DFT results

| Compound | System | Method | Remark | Nuclear quadrupole coupling constant C_Q of ¹⁷O [MHz] |
|---|---|---|---|---|
| a-InGaZnO4 (cooling rate 3 K/ps) | O atom (bonded to 1 In, 1 Ga and 1 Zn; to 1 In, 2 Ga and 1 Zn without the defect; 1.93 Å from the defect) at an O vacancy (charge +2; the missing O was bonded to 1 Ga and 2 Zn; nearest metals Ga at 2.0 Å, Zn at 2.1 Å, Zn at 2.7 Å, Ga at 3.1 Å and Ga at 3.1 Å) | HSE06 on r²SCAN geometries | such values missed their lab check; a learned potential made the glass; the structure isn't a minimum in HSE06; includes a lasting rearrangement of the glass; the sign means little, as η is near 1 | -4.36 |